Computed values

## OsSbTe (P21/c)
HSE06 with spin-orbit coupling results
computed band gap: 1.32 eV

## Ca4In2Te5 (P-3m1)
HSE06 results
computed band gap: 0.88 eV